Computed values

r2SCAN on HSE06 geometries gives substitutional zirconium on the silicon site neighboring a hydrogen interstitial defect (Zr$_\text{Si}$–H$_\text{i}$) in alpha-quartz O$_{2}$Si (space group P3$_{2}$21) (charge 0, spin 1/2, about C1 symmetry) (remark: this charge is never the stable one) a net spin on all the H atoms of 0.03 electrons, a net spin on all the O atoms of 0.31 electrons, a net spin on all the Si atoms of 0.09 electrons and a net spin on all the Zr atoms of 0.57 electrons.
DD-PBE0 on HSE06 geometries predicts that substitutional nitrogen on the oxygen site neighboring a hydrogen interstitial defect (N$_\text{O}$–H$_\text{i}$) in baddeleyite-type HfO$_{2}$ (charge -1, spin 1/2, on the O site with 3 Hf at a mean 2.08 Å, about C1 symmetry) (remark: this charge is never the stable one) has a net spin on all the H atoms of 0.01 electrons, a net spin on all the Hf atoms of 0.64 electrons, a net spin on all the N atoms of 0.01 electrons and a net spin on all the O atoms of 0.34 electrons.